Calculated properties

* rutile HfO<sub>2</sub>, (001) slab, thickness t = 11.2 Å: LDA valence band maximum below the vacuum level 5.80 eV
* HfPtSi2 (Pmn21): PBE unit cell dimension a 4.106 angstrom, cell parameter along the b axis 5.769 angstrom, lattice parameter c 5.293 angstrom, volumetric mass density 11.38 g/cm3, average nearest-neighbor distance 2.596 angstrom, closest atom–atom distance 2.540 angstrom
* CdCo<sub>4</sub>MgO<sub>8</sub> (F-43m): PBE average volume per atom 10.3 Å^3/atom
* rhombohedral Bi (R-3m), (0001) slab, thickness t = 7.7 Å: LDA average nearest-neighbor distance 3.048 angstrom, height difference between the highest and lowest nuclei in the film 5.493 angstrom, closest atom–atom distance 3.048 angstrom
* ordered Ge<sub>0.5</sub>Si<sub>0.5</sub>O<sub>2</sub> (P-42<sub>1</sub>m), nitrogen at the oxygen position (N<sub>O</sub>) (next to 2 Ge and 1 Si), 3.12% N doping: PBEsol calculated largest spacing between adjacent energy levels near the Fermi level 2.410 eV, calculated E<sub>LUMO</sub> − E<sub>HOMO</sub> 0.470 eV
* tetragonal AgGaS<sub>2</sub>, (110) slab, thickness t = 6.1 Å: PBE surface formation energy 0.36 J m-2
* LaNbO<sub>8</sub>Si<sub>2</sub> (I-4m2), (100) slab, thickness t = 3.4 Å: PBEsol surface formation energy 0.82 J m-2
* ordered Ga<sub>0.25</sub>Al<sub>0.75</sub>N (Pm), silicon at the aluminum position (Si<sub>Al</sub>) (site 1 of 3), substitution level 1/12: r²SCAN+D4 (remark: doubtful: it includes the strain energy of another functional's geometry) substitution energy 3.39 eV
* ordered Sn<sub>0.25</sub>Si<sub>0.125</sub>Ge<sub>0.625</sub> (P3m1): PBE SnGe<sub>3</sub>–SnSi<sub>3</sub> mixing energy (P3m1 endmembers as reference) 4.673 meV atom⁻¹
* GeO<sub>3</sub>Ti, lithium at the germanium position (Li<sub>Ge</sub>) in a sheet, substitution level 1/6: HSE03 calculated E<sub>LUMO</sub> − E<sub>HOMO</sub> 1.415 eV, net spin magnetisation per cell 1 μ_B, highest spin moment of any atom 0.341 μ_B
* 1T-HfS<sub>2</sub> (P-3m1), zirconium at the hafnium position (Zr<sub>Hf</sub>), substitution level 1/9: optB88-vdW substitution energy 0.23 eV
* Si5C4Ge (Cm): PBE DOS near E<sub>F</sub> (about ±0.4 eV) 0.090 states/eV per atom
* TiNbAlC (P-3m1): vdW-DF2 DOS near E<sub>F</sub> (about ±0.4 eV) 0.368 states/eV per atom
* strontianite (SrCO3) (Pnma): HSE06@PBE calculated bandgap energy 6.52 eV
* ordered W<sub>0.5</sub>Mo<sub>0.5</sub>Al<sub>5</sub> (P312), silicon at the aluminum position (Si<sub>Al</sub>) (site 5 of 5), substitution level 1/30: PBE substitution energy 0.20 eV
* CsF<sub>6</sub>TiTl (P3m1): PBEsol θ<sub>D</sub> from elastic constants 153.3 K